DFT results

1. tetragonal (P42/nmc) ZrO2 with Gd on 18.8% of the cation sites and compensating vacancies on 4.69% of the O sites, stress-free, one quasi-random Zr26Gd6O61 cell: r2SCAN+rVV10 (remark: not checked against measurements; the tetragonal cell is distorted, and is tetragonal only on average; nearer to cubic than to tetragonal) Hill bulk modulus 181 GPa, Hill shear modulus 59 GPa
2. polar Pca2₁ phase of Hf0.5Zr0.5O2 with 6.25 cat.% Y and compensating vacancies on 1.56% of O sites, (001) thin film under +1% epitaxial strain, equal biaxial, one Hf15Zr15Y2O63 SQS supercell, single-domain, Cartesian 1 along the longest lattice vector of the polar cell, 3 along +P with fluorite as the zero of polarization: r2SCAN+rVV10 (remark: not checked against measurements) piezoelectric constant e33 -1.69 C/m², piezoelectric constant e31 -1.83 C/m², piezoelectric constant e32 -1.65 C/m², piezoelectric constant e15 -0.32 C/m², piezoelectric constant e24 0.57 C/m²
3. gaseous Ta(NtBu)H⁻, anion of: (tert-butylimido)hydridotantalum: ωB97M-V//ωB97X-D3(BJ) ground-state spin multiplicity 2
4. InAs(110) clean surface, reaction P (adatom) + As (top layer) → P (top layer) + As (adatom) (an adatom's exchange into the top layer), 1.57 nm² simulation cell: RPBE//r2SCAN+rVV10 (remark: not checked against measurements) reaction energy -0.08 eV
5. gas-phase reaction ZrF3Cl → ZrF3 + Cl: a collision-limit estimate on ωB97M(2)//PBE0-D3(BJ) (remark: not checked against measurements) log10 of an upper bound on the high-pressure rate constant in s⁻¹ (200 °C) -37.6, log10 of an upper bound on the high-pressure rate constant in s⁻¹ (300 °C) -28.2, log10 of an upper bound on the high-pressure rate constant in s⁻¹ (400 °C) -21.6
6. amorphous InGaZnO4, Ga atom (with a share of the trapped electrons; neighbours O at 1.89, 1.89 and 2.02 Å; nearest metal Zn at 2.38 Å; 1.96 Å from the defect) at an O vacancy (charge 0; the missing O was bonded to 1 In, 1 Ga and 2 Zn; nearest metals Zn at 1.5 Å, Ga at 2.0 Å, Zn at 2.3 Å, In at 2.9 Å and Ga at 3.3 Å): HSE06 ΔSCF on r2SCAN geometries (remark: not checked against measurements; a learned potential made the glass) core-level Ga 2p binding-energy shift (relative to its element's mean in the defect-free film) -0.70 eV
7. bcc Mo(110) / D022 Al3Ta(112) junction, ordered bottom → top, 12:3 lateral supercell, strained ≤1%, close-packed directions in parallel: DFT (r2SCAN) (remark: an idealized interface) interlayer spacing (between the lower Mo and the upper Al3Ta) 2.27 Å, shortest Mo-Al distance (between the lower Mo and the upper Al3Ta) 2.62 Å, shortest Mo-Ta distance (between the lower Mo and the upper Al3Ta) 2.70 Å
8. amorphous HfO2 with 6.7 OH/nm², reaction O-H* + HfCp(NMe2)3 → O-Hf(C5H5)(NMe2)2* + HNMe2 (HfCp(NMe2)3 = (cyclopentadienyl)tris(dimethylamido)hafnium) at a full inhibitor layer of aniline (bound by aniline + OH* → C6H6N* + H2O; 4.2 per nm²), less one molecule per cell,, lateral cell area 1.19 nm², under 10 Pa of gas: transition-state theory on optB88-vdW//r2SCAN+rVV10 (remark: not checked against measurements; a surface atom is drawn up, over an unknown barrier; an unconfirmed saddle; one patch of a glass that a learned potential made; with estimated vibrations) Arrhenius activation energy of the reaction from the adsorbed state (250 °C) 1.35 eV, log10 of the rate constant of the reaction from the adsorbed state in s⁻¹ (250 °C) -2.7, log10 of the reverse rate constant in s⁻¹ (250 °C) 12.0, log10 of the reaction probability per collision (250 °C) -12.7
9. periodic (001) heterostructure of alternating SrTiO3 and BaZrO3 perovskite layers, 1 and 1 cation planes in turn, stress-free, space group Pc, pseudocubic axes a ≤ b: PBEsol on r2SCAN+rVV10 geometries (remark: this method missed its lab check) optical permittivity along a 5.12, optical permittivity along b 5.12, optical permittivity along c 5.37
10. non-crystalline In–Ga–Zn oxide with [In]:[Ga]:[Zn] = 2:1:2, Ga atom (neighbours O at 1.86, 1.89 and 1.90 Å; H at 1.53 Å; nearest metal In at 2.96 Å; 1.53 Å from the defect) at an O vacancy holding two H (charge 0; as two H on metals; the missing O was bonded to 3 In and 1 Ga; nearest metals Ga at 1.9 Å, In at 2.3 Å, In at 2.6 Å, In at 2.6 Å and Ga at 3.3 Å): DFT (r2SCAN) (remark: not checked against measurements; a learned potential made the glass; with the core hole its sign may differ) initial-state Ga 1s binding-energy shift (relative to its element's mean in the defect-free film) 0.37 eV, initial-state Ga 1s binding-energy shift (relative to the same atom without the defect) 0.11 eV
11. gaseous WOCl3(C2H4), name: trichloro(ethylene)oxotungsten: ωB97M-V//ωB97X-D3(BJ) (remark: not checked against measurements) adiabatic electron affinity 3.28 eV
12. unmodified tantalum (110), ordered monolayer of the carboxylic acid C5H10O2 (R-COOH → RCOO* + ½ H2, R = butyl), coverage 3.72 molecules nm⁻², 2 per surface cell: rev-vdW-DF2 (remark: not checked against measurements; a carboxylate has bent over, and binds through its carbon too) reaction energy per molecule (from the uncoated surface and the gas, negative if favourable) -3.14 eV, reaction energy per area (from the uncoated surface and the gas, negative if favourable) -11.7 eV/nm²
13. monoclinic Ga2O3, substitutional Li on the Ga site (Li_Ga), Ga site with O coordination number 4 and average bond distance 1.84 Å, supercell moment 2 μB for charge 0, 1 μB for charge -1: DFT (r2SCAN) (remark: the host also self-traps holes; such energies were too low in their lab check) vertical photoionization energy (hole release from charge 0) 1.44 eV
14. a 2-atom Au cluster on Pt(111), lowest form found, unreacted with the surface: DFT (PBEsol) (remark: the same calculation in r2SCAN+rVV10 missed its lab check) binding energy per atom against isolated adatoms (positive if bound) 0.11 eV, energy to detach one atom as an isolated adatom 0.21 eV, energy per atom relative to the bulk metal 0.40 eV, binding energy per atom against free atoms (positive if bound) 3.33 eV
15. gaseous Ir(EtCp)(chd), 10 Pa in 100 Pa of N2, chd: 1,3-cyclohexadiene: unimolecular rate theory on ωB97M(2)//PBE0-D3(BJ) (remark: the same calculation in ωB97M-V missed its lab check on main-group rates; faster routes may be missing) log10 of an upper bound on the total one-step unimolecular decomposition rate in s⁻¹ (100 °C) -29.4, log10 of an upper bound on the total one-step unimolecular decomposition rate in s⁻¹ (200 °C) -19.1, log10 of an upper bound on the total one-step unimolecular decomposition rate in s⁻¹ (300 °C) -12.3, log10 of an upper bound on the total one-step unimolecular decomposition rate in s⁻¹ (400 °C) -7.6, temperature at which an upper bound on the total one-step unimolecular decomposition rate reaches 0.01 s⁻¹ 575 °C
16. wurtzite AlN, N-site vacancy (V_N), charge state -1: DFT (r2SCAN) (remark: such values missed their lab check, which had only other elements; the ground state's spin is unsure) initial-state Al 2p binding-energy shift from the perfect crystal (mean over 2 atoms 1.8 Å from the defect's centre, the lower in value of 2 sorts there) -0.53 eV, initial-state Al 2p binding-energy shift from the perfect crystal (one atom 1.8 Å from the defect's centre, the higher in value of 2 sorts there) -0.42 eV, initial-state Al 2p binding-energy shift from the perfect crystal (one atom 1.9 Å from the defect's centre) -0.68 eV, initial-state Al 2p binding-energy shift from the perfect crystal (one atom 3.0 Å from the defect's centre) -0.47 eV, initial-state Al 2p binding-energy shift from the perfect crystal (one atom 4.8 Å from the defect's centre) -0.59 eV
17. Ga dangling bond backed by two As atoms and one O atom near the Al2O3 interface with the cation-terminated (001) face of In0.5Ga0.5As, 0.5 Å into the In0.5Ga0.5As from interface 2, the lower cation-terminated (001) face of In0.5Ga0.5As against Al2O3, total charge 0, reaction: Ga-H + H′2 → Ga-H′ + HH′: r2SCAN + transition-state theory with a kT/h prefactor (remark: one path at one site in one model; not checked against measurements) log10 of the zero-point-corrected reverse rate per second (at 125 °C) 4.4, log10 of the zero-point-corrected reverse rate per second (at 400 °C) 8.1
18. SiH2F⁻ + F dissociation channel of electron attachment to an isolated SiH2F2 molecule: B2GP-PLYP-D3(BJ)//ωB97X-D3(BJ) (remark: not checked against measurements) thermochemical threshold energy at 0 K 5.43 eV
19. aqueous-phase conversion of [Ge(OH)6]²⁻ to [Ge(HPO4)(OH)4]²⁻ with uptake of one H3PO4 and release of 2 H2O, ligand, in any protonation state: phosphate: r2SCAN-D4/SMD//B3LYP-D4 with 12 explicit outer waters (remark: not checked against measurements, and ωB97M-V/SMD's mean absolute error on binding constants is 1.8 log units) log10 of the equilibrium constant at 25 °C 5.3
20. wurtzite Al0.75Sc0.25N with Mg on 8.33% of the cation sites and Zr on 8.33% of the cation sites, stress-free, one quasi-random Al28Sc12Zr4Mg4N48 cell: DFT (LDA) static permittivity perpendicular to c (at fixed strain) 10.11, static permittivity along c (at fixed strain) 15.29
21. dissociative electron attachment to gas-phase WHCl3 yielding Cl⁻ and WHCl2: ωB97M-V//ωB97X-D3(BJ) (remark: not checked against measurements) thermochemical threshold energy at 0 K 0.69 eV
22. Cu-doped W(110) (one substitutional dopant, site 2.2 Å below the surface): BEEF-vdW on rescaled rev-vdW-DF2 geometries (remark: the same calculation in rev-vdW-DF2 missed its lab check on pure metals) substitution energy (Cu taken from solid Cu, W returned to solid W) 1.47 eV, segregation energy (from the like site 4.4 Å deep, negative if this site is favored) -0.04 eV
23. an isolated pair of neutral Fe and Os atoms, lowest electronic state found, relative to the separate atoms: scalar-relativistic Hartree-Fock (remark: not checked against measurements; lacks spin-orbit coupling, which matters here) interaction energy (1 Å apart) 138.9 eV, interaction energy (1.1 Å apart) 85.29 eV, interaction energy (1.2 Å apart) 53.24 eV, interaction energy (1.3 Å apart) 34.45 eV, interaction energy (1.4 Å apart) 23.58 eV, interaction energy (1.5 Å apart) 17.16 eV
24. zinc-blende InP in F-43m, P on In's site next to Si on In's site, charge +1, Cs symmetry, atom: the defect's P, with 3 P as neighbours: DFT (r2SCAN) (remark: the defect has a further local mode, which wasn't calculated; further local modes may be missing) single-atom (Einstein) wavenumber (stiffest axis, with all other atoms held) 290 cm-1, single-atom (Einstein) wavenumber (middle axis, with all other atoms held) 284 cm-1, single-atom (Einstein) wavenumber (softest axis, with all other atoms held) 243 cm-1
25. B-Ta2O5, substitutional Pt on the Ta site (Pt_Ta): r2SCAN with HSE06 band edges (remark: not converged with the cell's size; spin-orbit coupling matters here, and is left out; less sure for a partly filled d or f shell; the carriers may be the host's own; a charge may not be stable; the host's gap is unsure) transition level above valence band (+3/+2) 0.52 eV, transition level below conduction band (+3/+2) 4.23 eV
26. bare (100) face of TiN, reaction [C4H10O3Si]H* + Ru(EtCp)2 → [C4H10O3Si]Ru(EtCp)* + EtCpH (Ru(EtCp)2 = bis(ethylcyclopentadienyl)ruthenium) at a full inhibitor layer of butyltrihydroxysilane (bound by Si(nBu)(OH)3 → SiC4H11O3* + ½ H2; 5.6 per nm²), less one molecule per cell,, lateral cell area 1.78 nm², under 10 Pa of gas: transition-state theory on rev-vdW-DF2//r2SCAN+rVV10 (remark: not checked against measurements; from a constrained structure, not a true saddle; with estimated vibrations) Arrhenius activation energy of the reaction from the adsorbed state (250 °C) 6.13 eV, log10 of the rate constant of the reaction from the adsorbed state in s⁻¹ (250 °C) -45.6, log10 of the reaction probability per collision (250 °C) -59.2
27. H-free amorphous silicon oxycarbide with 9 at.% C (Si42C10O64 model), reaction Si-O + H2 → Si-H + H-O of one molecule with one Si-O bond, local geometry of one site selected for a low transition state: Si–O 1.67 Å, Si–O–Si 158°, 4 O nearest neighbours at the attacked Si, 2 Si at the leaving O: r2SCAN+rVV10 (remark: not checked against measurements; the glass is a bond-switching model) energy of the molecule beside the bond before it reacts (relative to the free gas and the empty glass) -0.10 eV
28. fluorinated bixbyite In2O3(111), with 3.4 F per nm², reaction In(CH3)* + F* + CH4(g) → In(CH3)2* + HF(g) at a top In atom (originally bonded to 3 O and 3 F), 1.78 nm² cell: HSE06-D3(BJ)//r2SCAN+rVV10 (remark: not checked against measurements; a state may be metastable) reaction energy of the ligand's uptake 2.92 eV
29. amorphous gallium-zinc oxide (5:1 Ga:Zn), Ga atom (neighbours O at 1.79, 1.86 and 1.90 Å; H at 1.59 Å; nearest metal Ga at 3.05 Å; 1.59 Å from the defect) at an O vacancy holding one H (charge 0; as H on metal; the missing O was bonded to 3 Ga; nearest metals Ga at 1.8 Å, Ga at 2.0 Å, Ga at 2.1 Å, Ga at 3.2 Å and Ga at 3.4 Å): HSE06 on r2SCAN geometries (remark: not checked against measurements; a learned potential made the glass; it may ionize in a larger cell; this method's Ga and In couplings were 30 to 70% too small in two measured radicals; the isotropic part lacks core polarization; this form is never the stable one in HSE06) isotropic ⁶⁹Ga hyperfine coupling 119 MHz, principal ⁶⁹Ga hyperfine value (smallest in size) 109 MHz, principal ⁶⁹Ga hyperfine value (middle in size) 111 MHz, principal ⁶⁹Ga hyperfine value (largest in size) 136 MHz
30. clean Ge(100)-p(2×2) surface with asymmetric dimers, C atom (bonded to H and 2 C) of intact adsorbed acetylacetone (enol), adsorption density 0.78 nm⁻²: r2SCAN ΔSCF on r2SCAN+rVV10 geometries core-level C 1s binding energy (from the vacuum level of the adsorbate-free surface, calibrated to one measured line) 288.50 eV
31. wurtzite GaN in P6_3mc, diffusion of interstitial Pt, path: the lowest for long-range travel within one plane, charge 0: DFT (r2SCAN) (remark: not checked against measurements) migration barrier 1.17 eV, migration volume (positive if pressure raises the barrier) 1.0 Å³, slope of the migration barrier with tensile biaxial strain in the (001) plane -55 meV/%, slope of the migration barrier with tensile strain under uniaxial stress along [100] (minimum over orientations) -61 meV/%, slope of the migration barrier with tensile strain under uniaxial stress along [100] (maximum over orientations) 67 meV/%
32. the aqueous cleavage of the Si-Ge bond of Si(OH)3-GeH3 (a cluster model of SiGe) by water, 3 further explicit waters, in pure water, associative path: PBE0-D3(BJ)/SMD//B3LYP-D4 (remark: this method missed its lab check) Gibbs energy of the reactant complex relative to the separated reactants (25 °C) 12.6 kJ/mol, Gibbs energy of the first intermediate relative to the separated reactants (adduct, 25 °C) 58.7 kJ/mol, Gibbs energy of the second transition state relative to the separated reactants (Si-Ge breaks and H transfer, 25 °C) 76.4 kJ/mol, Gibbs energy of the second intermediate relative to the separated reactants (with the bond broken and a new group on the center, 25 °C) 47.7 kJ/mol, Gibbs energy of the product complex relative to the separated reactants (25 °C) -70.1 kJ/mol